Calculated properties

α-Al₂O₃ in R3̄c, rhombohedral, complex formed by a Cl-on-O substitution and a Ga-on-Al substitution, charge +2, spin 1/2, about C1 symmetry, nucleus: Al with 5 O at 1.77 to 2.04 Å and 1 Cl at 2.27 Å, 2.01 Å from the atom with the most spin by HSE (remark: the isotropic part lacks core polarization) → a_iso(²⁷Al) -9.29 MHz, b(²⁷Al) = (A∥ − A_iso)/2 0.77 MHz
wurtzite AlN, complex formed by a Ge-on-Al substitution and a N monovacancy, charge -1, spin 1/2, about Cs symmetry, nucleus: Al with 3 N at 1.94 to 1.98 Å, with the most spin by HSE (remark: this charge is never the stable one; the isotropic part lacks core polarization) → a_iso(²⁷Al) 39.6 MHz, b(²⁷Al) = (A∥ − A_iso)/2 8.52 MHz